Computed values

HSE06 + SOC predicts that TaAs₂ [C2/m] has an intrinsic Seebeck coefficient at 300 K of -14 uV/K, an intrinsic Seebeck coefficient at 600 K of -27 uV/K and an intrinsic Seebeck coefficient at 900 K of -34 uV/K.